Computed values

Compound  Space group  System  Theory  Remark  Density of states within about 0.2 eV of the Fermi level [states/eV per atom]
Al2CrHf3C2  P3m1, #156  -  rSCAN  doubtful: a missing or small moment may come from starting with too little spin, or none  0.418
Pd3Si4  C2/m, #12  +2% (100) biaxial strain  SOGGA11  doubtful: the average over energy may be far from the value at the Fermi level itself, and can even change the other way  0.356